Relaxed structures from a DFT study of SiH4 adsorbed on Si-terminated PtSi(011) (axes b < a < c) precovered with 6.3 Cl per nm²

They can include metastable forms and reference structures, such as a clean host or a free molecule. Learned potentials proposed many of the starting structures, and made any amorphous part.

A slab (Cl10H4Pt48Si49), relaxed in rev-vdW-DF2 with the first 48 atoms held:
111
Lattice="13.2958 0 0 -5.9615 11.8844 0 0 0 27.5" pbc="T T F"
Si 6.135 1.099 6
Si 12.101 1.52 6
Si 1.321 4.07 6
Si 7.286 4.491 6
Si -3.494 7.041 6
Si 2.472 7.462 6
Si 4.988 10.012 6
Si -2.342 10.433 6
Pt 3.877 0.831 6.859
Pt 8.06 2.352 6.859
Pt -0.938 3.802 6.859
Pt 3.245 5.323 6.859
Pt 7.544 6.773 6.859
Pt -1.569 8.294 6.859
Pt 2.729 9.744 6.859
Pt 6.912 11.265 6.859
Pt 10.164 0.376 7.21
Pt 1.167 1.826 7.21
Pt 5.35 3.347 7.21
Pt 9.648 4.797 7.21
Pt 0.535 6.318 7.21
Pt 4.834 7.768 7.21
Pt -4.279 9.289 7.21
Pt 0.019 10.739 7.21
Si 7.906 0.108 8.069
Si 10.422 2.658 8.069
Si 3.091 3.079 8.069
Si 5.607 5.629 8.069
Si -1.723 6.051 8.069
Si 0.793 8.601 8.069
Si 6.758 9.022 8.069
Si -4.021 11.572 8.069
Si 4.608 0.151 9.099
Si 7.124 2.701 9.099
Si -0.206 3.122 9.099
Si 2.31 5.672 9.099
Si 8.275 6.093 9.099
Si -2.505 8.643 9.099
Si 3.461 9.065 9.099
Si 5.977 11.615 9.099
Pt 0.567 0.984 9.958
Pt 4.866 2.433 9.958
Pt 9.049 3.955 9.958
Pt 0.051 5.405 9.958
Pt 4.234 6.926 9.958
Pt 8.533 8.376 9.958
Pt -0.58 9.897 9.958
Pt 3.719 11.347 9.958
Pt 6.95 0.472 10.263
Pt 11.16 1.954 10.295
Pt 2.13 3.439 10.296
Pt 6.367 4.924 10.271
Pt -2.691 6.411 10.274
Pt 1.557 7.917 10.283
Pt 5.81 9.384 10.276
Pt -3.276 10.884 10.266
Si 2.848 1.292 11.103
Si 8.92 1.641 11.108
Si -1.965 4.271 11.079
Si 4.124 4.625 11.088
Si 6.531 7.233 11.086
Si -0.691 7.592 11.079
Si 1.738 10.217 11.132
Si 7.775 10.585 11.121
Si -0.46 1.216 12.223
Si -1.648 10.091 12.236
Si 4.407 10.529 12.23
Si 5.535 1.638 12.266
Si 8.018 4.193 12.306
Si 0.726 4.616 12.277
Si 3.219 7.19 12.29
Si 9.195 7.498 12.282
Pt -3.981 9.781 12.895
Pt 0.315 11.237 12.894
Pt 5.222 8.36 13.048
Pt 10.504 0.909 13.106
Pt 1.508 2.386 13.114
Pt 5.669 3.947 13.061
Pt 10.036 5.332 13.07
Pt 0.896 6.931 13.07
Pt 3.595 0.469 13.165
Pt 7.857 1.941 13.177
Pt -1.215 3.396 13.151
Pt 3.008 4.892 13.169
Pt 7.223 6.363 13.186
Pt -1.789 7.813 13.166
Pt 2.47 9.394 13.277
Pt 6.727 10.881 13.271
Si 3.771 2.741 14.108
Si 9.833 3.093 14.116
Si -0.99 5.69 14.11
Si 4.947 6.133 14.11
Si 7.47 8.692 14.109
Si 0.175 9.094 14.096
Si 0.878 0.504 14.495
Si 3.165 11.378 14.509
Cl 7.545 0.598 15.528
Cl -3.417 11.451 15.531
Cl -0.173 1.21 16.146
Cl 4.13 2.572 16.139
Cl -0.583 5.416 16.113
Cl 4.42 6.443 16.082
Cl 7.865 8.385 16.115
Cl -0.321 9.339 16.091
Cl 9.701 3.262 16.167
Cl 4.203 10.7 16.178
H 6.823 4.49 16.502
Si 6.888 4.256 17.971
H 7.104 2.804 18.231
H 8.02 5.037 18.547
H 5.611 4.686 18.607

A slab (Cl10H4Pt48Si49), relaxed in rev-vdW-DF2 with the first 48 atoms held:
111
Lattice="13.2958 0 0 -5.9615 11.8844 0 0 0 27.5" pbc="T T F"
Si 6.135 1.099 6
Si 12.101 1.52 6
Si 1.321 4.07 6
Si 7.286 4.491 6
Si -3.494 7.041 6
Si 2.472 7.462 6
Si 4.988 10.012 6
Si -2.342 10.433 6
Pt 3.877 0.831 6.859
Pt 8.06 2.352 6.859
Pt -0.938 3.802 6.859
Pt 3.245 5.323 6.859
Pt 7.544 6.773 6.859
Pt -1.569 8.294 6.859
Pt 2.729 9.744 6.859
Pt 6.912 11.265 6.859
Pt 10.164 0.376 7.21
Pt 1.167 1.826 7.21
Pt 5.35 3.347 7.21
Pt 9.648 4.797 7.21
Pt 0.535 6.318 7.21
Pt 4.834 7.768 7.21
Pt -4.279 9.289 7.21
Pt 0.019 10.739 7.21
Si 7.906 0.108 8.069
Si 10.422 2.658 8.069
Si 3.091 3.079 8.069
Si 5.607 5.629 8.069
Si -1.723 6.051 8.069
Si 0.793 8.601 8.069
Si 6.758 9.022 8.069
Si -4.021 11.572 8.069
Si 4.608 0.151 9.099
Si 7.124 2.701 9.099
Si -0.206 3.122 9.099
Si 2.31 5.672 9.099
Si 8.275 6.093 9.099
Si -2.505 8.643 9.099
Si 3.461 9.065 9.099
Si 5.977 11.615 9.099
Pt 0.567 0.984 9.958
Pt 4.866 2.433 9.958
Pt 9.049 3.955 9.958
Pt 0.051 5.405 9.958
Pt 4.234 6.926 9.958
Pt 8.533 8.376 9.958
Pt -0.58 9.897 9.958
Pt 3.719 11.347 9.958
Pt 6.95 0.472 10.262
Pt 11.16 1.955 10.298
Pt 2.131 3.439 10.298
Pt 6.367 4.924 10.265
Pt -2.689 6.413 10.276
Pt 1.554 7.916 10.281
Pt 5.808 9.384 10.274
Pt -3.275 10.881 10.269
Si 2.847 1.291 11.105
Si 8.922 1.639 11.103
Si -1.965 4.272 11.08
Si 4.124 4.626 11.088
Si 6.532 7.233 11.082
Si -0.692 7.593 11.087
Si 1.737 10.215 11.129
Si 7.778 10.583 11.117
Si -0.462 1.224 12.223
Si -1.65 10.085 12.242
Si 4.403 10.535 12.23
Si 5.534 1.634 12.263
Si 8.027 4.194 12.301
Si 0.726 4.609 12.277
Si 3.217 7.18 12.289
Si 9.204 7.504 12.285
Pt -3.986 9.783 12.91
Pt 0.317 11.233 12.89
Pt 5.676 3.948 13.044
Pt 5.214 8.354 13.041
Pt 10.498 0.913 13.122
Pt 1.511 2.385 13.118
Pt 10.04 5.339 13.073
Pt 0.9 6.927 13.067
Pt 3.596 0.466 13.166
Pt 7.854 1.938 13.164
Pt -1.226 3.393 13.152
Pt 3.012 4.888 13.174
Pt 7.23 6.366 13.18
Pt -1.781 7.811 13.186
Pt 2.473 9.389 13.271
Pt 6.718 10.887 13.255
Si 3.782 2.739 14.107
Si 9.813 3.105 14.121
Si -0.976 5.677 14.11
Si 4.962 6.119 14.11
Si 7.446 8.698 14.1
Si 0.184 9.094 14.1
Si 0.884 0.495 14.489
Si 3.161 11.372 14.511
Cl 7.544 0.587 15.527
Cl -3.415 11.445 15.539
Cl -0.18 1.188 16.138
Cl 4.198 2.566 16.125
Cl 9.527 3.376 16.148
Cl -0.467 5.29 16.073
Cl 4.541 6.348 16.116
Cl 7.683 8.491 16.14
Cl -0.245 9.362 16.108
Cl 4.2 10.681 16.174
H -2.737 7.363 16.519
Si -2.864 7.412 18.002
H 9.378 6.452 18.438
H -3.243 8.793 18.418
H -1.563 7.047 18.632

A slab (Cl10H4Pt48Si49), relaxed in rev-vdW-DF2 with the first 48 atoms held:
111
Lattice="13.2958 0 0 -5.9615 11.8844 0 0 0 27.5" pbc="T T F"
Si 6.135 1.099 6
Si 12.101 1.52 6
Si 1.321 4.07 6
Si 7.286 4.491 6
Si -3.494 7.041 6
Si 2.472 7.462 6
Si 4.988 10.012 6
Si -2.342 10.433 6
Pt 3.877 0.831 6.859
Pt 8.06 2.352 6.859
Pt -0.938 3.802 6.859
Pt 3.245 5.323 6.859
Pt 7.544 6.773 6.859
Pt -1.569 8.294 6.859
Pt 2.729 9.744 6.859
Pt 6.912 11.265 6.859
Pt 10.164 0.376 7.21
Pt 1.167 1.826 7.21
Pt 5.35 3.347 7.21
Pt 9.648 4.797 7.21
Pt 0.535 6.318 7.21
Pt 4.834 7.768 7.21
Pt -4.279 9.289 7.21
Pt 0.019 10.739 7.21
Si 7.906 0.108 8.069
Si 10.422 2.658 8.069
Si 3.091 3.079 8.069
Si 5.607 5.629 8.069
Si -1.723 6.051 8.069
Si 0.793 8.601 8.069
Si 6.758 9.022 8.069
Si -4.021 11.572 8.069
Si 4.608 0.151 9.099
Si 7.124 2.701 9.099
Si -0.206 3.122 9.099
Si 2.31 5.672 9.099
Si 8.275 6.093 9.099
Si -2.505 8.643 9.099
Si 3.461 9.065 9.099
Si 5.977 11.615 9.099
Pt 0.567 0.984 9.958
Pt 4.866 2.433 9.958
Pt 9.049 3.955 9.958
Pt 0.051 5.405 9.958
Pt 4.234 6.926 9.958
Pt 8.533 8.376 9.958
Pt -0.58 9.897 9.958
Pt 3.719 11.347 9.958
Pt 6.95 0.472 10.262
Pt 11.16 1.955 10.298
Pt 2.131 3.439 10.298
Pt 6.367 4.925 10.265
Pt -2.689 6.413 10.276
Pt 1.554 7.916 10.281
Pt 5.808 9.384 10.274
Pt -3.275 10.881 10.269
Si 2.847 1.291 11.105
Si 8.922 1.639 11.103
Si -1.965 4.272 11.08
Si 4.124 4.626 11.088
Si 6.532 7.233 11.082
Si -0.693 7.593 11.087
Si 1.737 10.215 11.129
Si 7.778 10.583 11.118
Si -0.462 1.225 12.223
Si -1.65 10.086 12.242
Si 4.403 10.535 12.23
Si 5.534 1.634 12.263
Si 8.027 4.195 12.301
Si 0.726 4.609 12.277
Si 3.217 7.181 12.289
Si 9.204 7.505 12.286
Pt -3.986 9.783 12.911
Pt 0.317 11.233 12.889
Pt 5.676 3.948 13.044
Pt 5.214 8.354 13.04
Pt 10.498 0.913 13.122
Pt 1.511 2.385 13.118
Pt 10.04 5.34 13.073
Pt 0.9 6.928 13.066
Pt 3.596 0.466 13.166
Pt 7.854 1.938 13.164
Pt -1.226 3.393 13.153
Pt 3.012 4.888 13.174
Pt 7.23 6.366 13.18
Pt -1.781 7.812 13.187
Pt 2.473 9.389 13.271
Pt 6.718 10.887 13.255
Si 3.782 2.739 14.108
Si 9.814 3.105 14.121
Si -0.976 5.678 14.111
Si 4.962 6.119 14.11
Si 7.446 8.699 14.101
Si 0.184 9.094 14.099
Si 0.884 0.496 14.489
Si 3.162 11.371 14.512
Cl 7.546 0.587 15.527
Cl -3.415 11.446 15.538
Cl -0.179 1.189 16.139
Cl 4.198 2.566 16.125
Cl 9.528 3.377 16.148
Cl -0.466 5.291 16.074
Cl 4.54 6.348 16.116
Cl 7.68 8.49 16.14
Cl -0.241 9.364 16.108
Cl 4.201 10.68 16.174
H -2.748 7.338 16.514
Si -2.831 7.503 17.992
H -3.133 8.928 18.312
H 9.377 6.634 18.524
H -1.534 7.121 18.616

A slab (Cl10H4Pt48Si49), relaxed in rev-vdW-DF2 with the first 48 atoms held:
111
Lattice="13.2958 0 0 -5.9615 11.8844 0 0 0 27.5" pbc="T T F"
Si 6.135 1.099 6
Si 12.101 1.52 6
Si 1.321 4.07 6
Si 7.286 4.491 6
Si -3.494 7.041 6
Si 2.472 7.462 6
Si 4.988 10.012 6
Si -2.342 10.433 6
Pt 3.877 0.831 6.859
Pt 8.06 2.352 6.859
Pt -0.938 3.802 6.859
Pt 3.245 5.323 6.859
Pt 7.544 6.773 6.859
Pt -1.569 8.294 6.859
Pt 2.729 9.744 6.859
Pt 6.912 11.265 6.859
Pt 10.164 0.376 7.21
Pt 1.167 1.826 7.21
Pt 5.35 3.347 7.21
Pt 9.648 4.797 7.21
Pt 0.535 6.318 7.21
Pt 4.834 7.768 7.21
Pt -4.279 9.289 7.21
Pt 0.019 10.739 7.21
Si 7.906 0.108 8.069
Si 10.422 2.658 8.069
Si 3.091 3.079 8.069
Si 5.607 5.629 8.069
Si -1.723 6.051 8.069
Si 0.793 8.601 8.069
Si 6.758 9.022 8.069
Si -4.021 11.572 8.069
Si 4.608 0.151 9.099
Si 7.124 2.701 9.099
Si -0.206 3.122 9.099
Si 2.31 5.672 9.099
Si 8.275 6.093 9.099
Si -2.505 8.643 9.099
Si 3.461 9.065 9.099
Si 5.977 11.615 9.099
Pt 0.567 0.984 9.958
Pt 4.866 2.433 9.958
Pt 9.049 3.955 9.958
Pt 0.051 5.405 9.958
Pt 4.234 6.926 9.958
Pt 8.533 8.376 9.958
Pt -0.58 9.897 9.958
Pt 3.719 11.347 9.958
Pt 6.951 0.47 10.261
Pt 11.164 1.956 10.302
Pt 2.129 3.441 10.306
Pt 6.364 4.925 10.259
Pt -2.689 6.41 10.266
Pt 1.559 7.915 10.287
Pt 5.807 9.385 10.28
Pt -3.277 10.884 10.262
Si 2.843 1.294 11.101
Si 8.926 1.637 11.1
Si -1.959 4.271 11.084
Si 4.12 4.629 11.093
Si 6.527 7.233 11.082
Si -0.689 7.591 11.074
Si 1.74 10.214 11.133
Si 7.774 10.587 11.12
Si -0.457 1.224 12.232
Si -1.646 10.095 12.234
Si 4.409 10.53 12.235
Si 5.534 1.632 12.258
Si 8.022 4.186 12.296
Si 0.726 4.609 12.289
Si 3.217 7.179 12.299
Si 9.194 7.51 12.275
Pt -3.981 9.792 12.895
Pt 0.322 11.234 12.893
Pt 5.677 3.953 13.026
Pt 10.032 5.34 13.047
Pt 10.504 0.909 13.125
Pt 1.507 2.386 13.145
Pt 0.893 6.921 13.081
Pt 5.218 8.35 13.061
Pt 3.59 0.462 13.153
Pt 7.855 1.928 13.159
Pt -1.223 3.401 13.17
Pt 3.014 4.887 13.19
Pt 7.229 6.362 13.173
Pt -1.793 7.817 13.154
Pt 2.474 9.387 13.277
Pt 6.725 10.882 13.27
Si 3.8 2.729 14.1
Si 9.809 3.104 14.115
Si -1.013 5.698 14.11
Si 4.967 6.115 14.117
Si 7.472 8.693 14.103
Si 0.175 9.092 14.092
Si 0.869 0.502 14.509
Si 3.168 11.367 14.515
Cl 7.544 0.576 15.523
Cl -3.428 11.475 15.558
Cl -0.227 1.173 16.15
Cl 4.388 2.486 16.072
Cl 9.498 3.373 16.138
Cl -0.734 5.497 16.14
Cl 4.578 6.32 16.133
Cl 7.883 8.39 16.105
Cl -0.33 9.343 16.084
Cl 4.197 10.672 16.182
H 1.714 3.886 16.868
Si 1.858 3.677 18.334
H 2.156 2.244 18.611
H 2.97 4.526 18.848
H 0.587 4.06 19.014

A slab (Cl10H4Pt48Si49), relaxed in rev-vdW-DF2 with the first 48 atoms held:
111
Lattice="13.2958 0 0 -5.9615 11.8844 0 0 0 27.5" pbc="T T F"
Si 6.135 1.099 6
Si 12.101 1.52 6
Si 1.321 4.07 6
Si 7.286 4.491 6
Si -3.494 7.041 6
Si 2.472 7.462 6
Si 4.988 10.012 6
Si -2.342 10.433 6
Pt 3.877 0.831 6.859
Pt 8.06 2.352 6.859
Pt -0.938 3.802 6.859
Pt 3.245 5.323 6.859
Pt 7.544 6.773 6.859
Pt -1.569 8.294 6.859
Pt 2.729 9.744 6.859
Pt 6.912 11.265 6.859
Pt 10.164 0.376 7.21
Pt 1.167 1.826 7.21
Pt 5.35 3.347 7.21
Pt 9.648 4.797 7.21
Pt 0.535 6.318 7.21
Pt 4.834 7.768 7.21
Pt -4.279 9.289 7.21
Pt 0.019 10.739 7.21
Si 7.906 0.108 8.069
Si 10.422 2.658 8.069
Si 3.091 3.079 8.069
Si 5.607 5.629 8.069
Si -1.723 6.051 8.069
Si 0.793 8.601 8.069
Si 6.758 9.022 8.069
Si -4.021 11.572 8.069
Si 4.608 0.151 9.099
Si 7.124 2.701 9.099
Si -0.206 3.122 9.099
Si 2.31 5.672 9.099
Si 8.275 6.093 9.099
Si -2.505 8.643 9.099
Si 3.461 9.065 9.099
Si 5.977 11.615 9.099
Pt 0.567 0.984 9.958
Pt 4.866 2.433 9.958
Pt 9.049 3.955 9.958
Pt 0.051 5.405 9.958
Pt 4.234 6.926 9.958
Pt 8.533 8.376 9.958
Pt -0.58 9.897 9.958
Pt 3.719 11.347 9.958
Pt 6.95 0.471 10.262
Pt 11.162 1.956 10.301
Pt 2.129 3.44 10.3
Pt 6.365 4.924 10.265
Pt -2.689 6.41 10.27
Pt 1.557 7.916 10.285
Pt 5.808 9.385 10.28
Pt -3.277 10.884 10.264
Si 2.847 1.293 11.103
Si 8.924 1.637 11.103
Si -1.962 4.271 11.083
Si 4.122 4.627 11.09
Si 6.529 7.234 11.082
Si -0.69 7.591 11.078
Si 1.739 10.215 11.133
Si 7.774 10.587 11.121
Si -0.464 1.221 12.227
Si -1.646 10.09 12.234
Si 4.407 10.532 12.236
Si 5.532 1.633 12.261
Si 8.021 4.189 12.3
Si 0.723 4.611 12.283
Si 3.22 7.185 12.295
Si 9.198 7.504 12.277
Pt -3.98 9.786 12.892
Pt 0.319 11.233 12.893
Pt 5.672 3.947 13.043
Pt 10.5 0.911 13.127
Pt 1.505 2.386 13.122
Pt 10.035 5.338 13.06
Pt 0.897 6.924 13.075
Pt 5.22 8.354 13.059
Pt 3.595 0.469 13.161
Pt 7.852 1.933 13.162
Pt -1.225 3.398 13.165
Pt 3.01 4.892 13.178
Pt 7.229 6.362 13.175
Pt -1.787 7.812 13.164
Pt 2.474 9.389 13.278
Pt 6.724 10.883 13.272
Si 3.778 2.739 14.108
Si 9.809 3.104 14.119
Si -0.996 5.69 14.115
Si 4.964 6.118 14.114
Si 7.472 8.694 14.105
Si 0.178 9.091 14.095
Si 0.869 0.507 14.499
Si 3.164 11.37 14.518
Cl 7.538 0.577 15.529
Cl -3.409 11.454 15.515
Cl 4.194 2.562 16.126
Cl 9.508 3.37 16.143
Cl -0.615 5.42 16.123
Cl 4.564 6.344 16.125
Cl 7.884 8.394 16.107
Cl -0.327 9.336 16.087
Cl -0.167 1.2 16.165
Cl 4.205 10.688 16.184
H -2.895 9.208 18.276
H -2.096 11.478 18.623
H -4.477 10.991 18.765
Si -3.11 10.468 19.043
H -2.964 10.194 20.5
